1. ordered ZnS0.2Se0.4Te0.4 (Imm2, orthorhombic): PBEsol hole effective mass (harmonic mean over directions) 0.213 m_0
2. Ba2SrTi3O9 (Cm), +0.5% biaxial strain in the (001) plane: PBE (remark: doubtful) hole effective mass (harmonic mean over directions) 1.523 m_0
3. Mg3B2S6 (Pnnm, orthorhombic): PBE hole effective mass (harmonic mean over directions) 1.213 m_0
4. HfSiO4 (Ima2, orthorhombic), [100] axis strained uniaxially by +0.5%: AM05 (remark: doubtful) hole effective mass (harmonic mean over directions) 2.101 m_0
5. ordered InGa0.5Al0.5O3 (P-6m2, hexagonal): RPBE (remark: doubtful) hole effective mass (harmonic mean over directions) 1.963 m_0
6. ordered Sn0.5Si0.5O2 (Pc, monoclinic): PBEsol (remark: doubtful) hole effective mass (harmonic mean over directions) 5.358 m_0
7. SrGeTeS6 (P-31c, trigonal): r2SCAN hole effective mass (harmonic mean over directions) 1.847 m_0, energy difference ΔE with respect to the P312 ordered configuration 0.042 meV per atom
8. ordered Cd0.5Zn0.5S (P3m1, trigonal), +1.5% equibiaxial strain in (11-20): LDA hole effective mass (harmonic mean over directions) 0.430 m_0, strain-induced change in total energy 3.427 meV per atom, direction-averaged in-plane stress σ_ip (positive for tension) 1.719 GPa
9. ordered Mg0.75Zn0.25O (Pm-3m, cubic): PBEsol (remark: doubtful) hole effective mass (harmonic mean over directions) 0.940 m_0
10. SrPbZrTiO6 (Pmm2, orthorhombic), [001] axis strained uniaxially by +3%: SCAN hole effective mass (harmonic mean over directions) 0.575 m_0
11. ordered Ga0.25Al0.75P0.5As0.5 (Pm, monoclinic): PBEsol hole effective mass (harmonic mean over directions) 0.256 m_0
12. InNa2AgO2 (I4mm, tetragonal): PBE (remark: doubtful: the gap is so narrow that the bands may be inverted) hole effective mass (harmonic mean over directions) 0.419 m_0
13. La2O2Se (P-3m1, trigonal), +1% equibiaxial strain in (10-10): PBEsol hole effective mass (harmonic mean over directions) 0.918 m_0, strain-induced change in total energy 1.950 meV per atom, direction-averaged in-plane stress σ_ip (positive for tension) 1.629 GPa
14. CsRbPtI6 (F-43m, cubic), -2.4% (111) biaxial strain, out-of-plane dimension fixed: r2SCAN (remark: doubtful) hole effective mass (harmonic mean over directions) 0.795 m_0
15. ordered Mg0.5Cd0.5S (R3m, rhombohedral): RPBE hole effective mass (harmonic mean over directions) 0.500 m_0
16. BaPbHf2O6 (P4/mmm), at 5 GPa: PBEsol (remark: doubtful) hole effective mass (harmonic mean over directions) 1.528 m_0
17. alpha-SnSe, +2.25% shear deformation between [001] and [100]: PBE hole effective mass (harmonic mean over directions) 0.276 m_0 [expt.: unstrained SnSe (orthorhombic, distorted NaCl, Pnma): hole mass 0.15 m_e]
18. Li2Si2O5 (Ccc2, orthorhombic), +3% equibiaxial strain in (001): PW91 (remark: doubtful) hole effective mass (harmonic mean over directions) 4.020 m_0
19. MgZnO2 (P3m1), +3% biaxial strain in the (0001) plane: LDA hole effective mass (harmonic mean over directions) 0.696 m_0
20. natroxalate (NaCO2), [010] axis strained uniaxially by -0.5%: WC (remark: doubtful) hole effective mass (harmonic mean over directions) 5.629 m_0
21. Sr2Ca2As2O (Cmm2, orthorhombic): PBEsol hole effective mass (harmonic mean over directions) 0.340 m_0
22. CdS (P6_3mc, hexagonal): LDA hole effective mass (harmonic mean over directions) 0.226 m_0 [expt.: CdS (wurtzite, P63mc): hole mass 0.8 m_e]
23. Y2Sc2GaN5 (R3m): r2SCAN hole effective mass (harmonic mean over directions) 0.642 m_0
24. defect chalcopyrite ZnIn2Te4: PBEsol hole effective mass (harmonic mean over directions) 0.173 m_0